Computed values

According to LAK ΔSCF on r²SCAN geometries, a Zn atom (with a share of the trapped electrons; neighbours O at 1.97, 2.04 and 2.16 Å; nearest metal Ga at 2.49 Å; 1.88 Å from the defect) at an O vacancy (charge 0; the missing O was bonded to 1 In, 1 Ga and 2 Zn; nearest metals Ga at 1.6 Å, Zn at 1.9 Å, Zn at 2.5 Å, In at 2.5 Å and Ga at 3.5 Å) in amorphous InGaZnO4 (cooled at 3 K/ps) (remark: not checked against measurements; a learned potential made the glass) has a core-electron binding energy shift ΔCEBE of Zn 2p from the Zn mean in the defect-free film of -0.48 eV.

At the HSE06 ΔSCF on r²SCAN geometries level, the Cu–vacancy complex (Cu<sub>Zn</sub>–Vac<sub>O</sub>) in wurtzite ZnO (charge -1, atom: Zn with 4 O at 1.95 to 1.99 Å, 3.2 Å from the defect) (remark: such values missed their lab check, which had only other elements) shows a binding-energy shift of the Zn 2p photoemission peak from its position in the defect-free material of -0.52 eV.

At the r²SCAN ΔSCF level, a Zn atom (with a share of the trapped electrons; neighbours O at 1.93 and 1.98 Å; nearest metal Zn at 2.53 Å; 1.45 Å from the defect) at an O vacancy (charge 0; the missing O was bonded to 4 Zn; nearest metals Zn at 1.5 Å, Zn at 1.7 Å, Zn at 2.0 Å, Zn at 2.1 Å and Zn at 2.8 Å) in a-GaZnO (Ga:Zn = 1:5) (remark: not checked against measurements; a learned potential made the glass) shows a core-electron binding energy shift ΔCEBE of Zn 2p from the Zn mean in the defect-free film of 0.65 eV.

At the r²SCAN ΔSCF level, a Zn atom (neighbours O at 2.01, 2.04, 2.05 and 2.33 Å; H at 1.64 Å; nearest metal Zn at 2.67 Å; 1.64 Å from the defect) at interstitial H (charge -1; as H on metal; nearest metals Zn at 1.6 Å, Zn at 1.7 Å, Zn at 2.7 Å, Zn at 3.0 Å and Zn at 3.0 Å) in amorphous In-Ga-Zn-O (In:Ga:Zn = 1:3:6) (remark: not checked against measurements; a learned potential made the glass; usually not the lowest form at this charge; without the cell's charged background, about 0.2 eV higher per unit of positive charge) shows a core-electron binding energy shift ΔCEBE of Zn 2p from the Zn mean in the defect-free film of 0.38 eV.

At the r²SCAN ΔSCF level, a Zn atom (with a share of the trapped electrons; neighbours O at 2.02, 2.09 and 2.22 Å; nearest metal Zn at 2.50 Å; 5.04 Å from the defect) at interstitial H (charge -1; as a hydroxyl; nearest metals Ga at 2.4 Å, Zn at 2.6 Å, Zn at 2.6 Å, In at 2.8 Å and Ga at 2.9 Å) in amorphous In-Ga-Zn-O (In:Ga:Zn = 2:2:1) (remark: not checked against measurements; a learned potential made the glass; it may ionize in a larger cell; metals trap two of the electrons, and in HSE06 such forms are almost never as stable as charge +1; without the cell's charged background, about 0.2 eV higher per unit of positive charge) shows a core-electron binding energy shift ΔCEBE of Zn 2p from the Zn mean in the defect-free film of -0.21 eV.

At the LAK ΔSCF on r²SCAN geometries level, a Zn atom (neighbours O at 1.92, 1.93 and 1.96 Å; H at 1.64 Å; nearest metal Ga at 2.99 Å; 1.64 Å from the defect) at interstitial H (charge -1; as H on metal; nearest metals Zn at 1.6 Å, In at 1.8 Å, In at 3.2 Å, In at 3.4 Å and Ga at 3.5 Å) in amorphous In-Ga-Zn-O (In:Ga:Zn = 2:1:1) (remark: not checked against measurements; a learned potential made the glass; usually not the lowest form at this charge; includes a lasting rearrangement of the glass; without the cell's charged background, about 0.2 eV higher per unit of positive charge) shows a core-electron binding energy shift ΔCEBE of Zn 2p from the Zn mean in the defect-free film of -0.39 eV.

At the LAK ΔSCF on r²SCAN geometries level, a Zn atom (neighbours O at 1.96, 2.03, 2.03 and 2.04 Å; nearest metal Zn at 3.12 Å) in amorphous In-Ga-Zn oxide (In:Ga:Zn = 3:1:1) (defect-free, quenched sample 4) (remark: not checked against measurements; a learned potential made the glass) shows a core-electron binding energy shift ΔCEBE of Zn 2p from the Zn mean in the defect-free film of 0.09 eV.

At the LAK ΔSCF on r²SCAN geometries level, a Zn atom (with a share of the trapped electrons; neighbours O at 2.01, 2.03 and 2.05 Å; nearest metal In at 2.70 Å; 3.5 Å from the defect) at interstitial H (charge -1; as a hydroxyl; nearest metals Ga at 2.3 Å, Ga at 2.4 Å, Ga at 2.5 Å, In at 2.5 Å and In at 2.8 Å) in amorphous In-Ga-Zn-O (In:Ga:Zn = 2:3:1) (remark: not checked against measurements; a learned potential made the glass; it may ionize in a larger cell; metals trap two of the electrons, and in HSE06 such forms are almost never as stable as charge +1; without the cell's charged background, about 0.2 eV higher per unit of positive charge) shows a core-electron binding energy shift ΔCEBE of Zn 2p from the Zn mean in the defect-free film of -0.71 eV.

At the HSE06 ΔSCF on r²SCAN geometries level, a Zn atom (neighbours O at 1.95, 1.99, 2.03 and 2.05 Å; nearest metal In at 3.02 Å; 2.24 Å from the defect) at interstitial H (charge +1; as a hydroxyl; nearest metals Zn at 2.2 Å, Zn at 2.5 Å, In at 2.6 Å, In at 2.7 Å and Ga at 2.9 Å) in amorphous In-Ga-Zn-O (In:Ga:Zn = 5:1:6) (remark: not checked against measurements; a learned potential made the glass; without the cell's charged background, about 0.2 eV higher per unit of positive charge) shows a core-electron binding energy shift ΔCEBE of Zn 2p from the Zn mean in the defect-free film of 0.37 eV.

At the LAK ΔSCF on r²SCAN geometries level, a Zn atom (neighbours O at 2.02, 2.02, 2.03, 2.14 and 2.33 Å; nearest metal Zn at 2.83 Å) in amorphous In-Ga-Zn-O (In:Ga:Zn = 1:1:4) (pristine, quenched model 1) (remark: not checked against measurements; a learned potential made the glass) shows a core-electron binding energy shift ΔCEBE of Zn 2p from the Zn mean in the defect-free film of 0.09 eV.

According to HSE06 ΔSCF, a Zn atom (bonded to 3 O at 1.91 to 2.01 Å and 1 N at 2.07 Å; bonded to the added N; 1.4 Å into the amorphous In3GaZn2O8 from the interface) at N on O's site with added H (charge 0; 2.4 Å into the amorphous In3GaZn2O8 from the interface) in a stack of a-HfO<sub>2</sub>-coated a-In<sub>3</sub>GaZn<sub>2</sub>O<sub>8</sub> (remark: atoms' shifts narrowly missed their lab check; one small model of the interface; a lower structure may be missing) has a Zn 2p chemical shift from the average binding energy in the bulk-like region of the amorphous In<sub>3</sub>GaZn<sub>2</sub>O<sub>8</sub> in the absence of the defect of -0.09 eV.

At the HSE06 ΔSCF on r²SCAN geometries level, a Zn atom (neighbours O at 1.85, 1.87 and 1.91 Å; nearest metal In at 3.01 Å; 2.28 Å from the defect) at an O vacancy (charge +2; the missing O was bonded to 1 In, 1 Ga and 2 Zn; nearest metals Zn at 2.3 Å, Zn at 2.3 Å, Ga at 2.9 Å, Ga at 3.2 Å and In at 3.7 Å) in amorphous In-Ga-Zn-O (In:Ga:Zn = 4:2:3) (remark: not checked against measurements; a learned potential made the glass; includes a lasting rearrangement of the glass; without the cell's charged background, about 0.2 eV higher per unit of positive charge) shows a core-electron binding energy shift ΔCEBE of Zn 2p from the Zn mean in the defect-free film of 0.70 eV.

At the HSE06 ΔSCF on r²SCAN geometries level, a Zn atom (neighbours O at 1.87, 2.02 and 2.31 Å; H at 1.60 Å; nearest metal Zn at 2.88 Å; 1.6 Å from the defect) at an O vacancy holding one H (charge +1; as H on metal; the missing O was bonded to 3 In and 1 Zn; nearest metals Zn at 1.8 Å, In at 2.2 Å, In at 2.3 Å, In at 2.5 Å and In at 3.6 Å) in amorphous In-Ga-Zn-O (In:Ga:Zn = 5:1:3) (remark: not checked against measurements; a learned potential made the glass; without the cell's charged background, about 0.2 eV higher per unit of positive charge) shows a core-electron binding energy shift ΔCEBE of Zn 2p from the Zn mean in the defect-free film of 0.83 eV.

At the HSE06 ΔSCF on r²SCAN geometries level, a Zn atom (neighbours O at 1.90, 1.91 and 2.17 Å; H at 1.70 Å; nearest metal In at 3.11 Å; 1.7 Å from the defect) at an O vacancy holding two H (charge +2; as one H on metal and a hydroxyl; the missing O was bonded to 1 In, 2 Ga and 1 Zn; nearest metals Zn at 1.8 Å, In at 2.0 Å, Ga at 2.4 Å, Ga at 2.8 Å and Ga at 3.2 Å) in amorphous In-Ga-Zn-O (In:Ga:Zn = 1:2:1) (remark: not checked against measurements; a learned potential made the glass; includes a lasting rearrangement of the glass; without the cell's charged background, about 0.2 eV higher per unit of positive charge) shows a core-electron binding energy shift ΔCEBE of Zn 2p from the Zn mean in the defect-free film of 0.31 eV.

At the r²SCAN ΔSCF level, a metal with a share of the trapped electrons at an O vacancy (charge 0) in a-InZnO (In:Zn = 1:3) (remark: not checked against measurements; a learned potential made the glass; some sites may ionize in a larger cell; some sites aren't minima in HSE06; some sites include a lasting rearrangement of the glass) shows an average Zn 2p binding energy shift for 8 sites occupied by Zn, with respect to the Zn average in the defect-free film of -0.01 eV, a lowest shift in Zn 2p core-electron binding energy (ΔCEBE) among 8 zinc sites, measured from the zinc mean in the defect-free film of -0.17 eV, a maximum ΔE<sub>B</sub>(Zn 2p) over 8 Zn-occupied sites, referenced to the mean for Zn in the defect-free film of 0.19 eV and a site-to-site variation (1σ) in the Zn 2p core-level shift across the 8 sites where the atom in question is Zn of 0.14 eV.

According to LAK ΔSCF on r²SCAN geometries, a Zn atom (neighbours O at 1.98, 1.99, 2.03, 2.05 and 2.29 Å; nearest metal Ga at 2.81 Å) in amorphous In-Ga-Zn-O (In:Ga:Zn = 1:1:2) (pristine, quenched model 1) (remark: not checked against measurements; a learned potential made the glass) has a core-electron binding energy shift ΔCEBE of Zn 2p from the Zn mean in the defect-free film of -0.03 eV.